Simulation summary

Formula	Symmetry	System	measured	Method	Remark	Calculated widest gap near the Fermi level [eV]	Calculated gap between filled and empty levels [eV]
m-HfO2	-	neutral missing oxygen atom (v_{O}) (3-fold site), simulation box of 24 atoms	undoped HfO2 (monoclinic, P21/c): band gap 6.0 eV (approximate)	DFT (PBE)	-	2.736	1.086
monoclinic ordered BiSbSe1.5Te1.5	#8	-	-	DFT-LDA	doubtful: the k-points may have missed a band edge, or a crossing of bands	0.277	0.277
rocksalt SnSe	#225	neutral oxygen interstitial defect (O_{i}), simulation box of 32 atoms	undoped SnSe (orthorhombic, Pnma): band gap 0.9 eV	SCAN	-	0.476	0.000
neighborite (NaMgF3)	-	neutral oxygen interstitial defect (O_{i}), simulation box of 40 atoms	-	r²SCAN+D4	-	4.423	4.423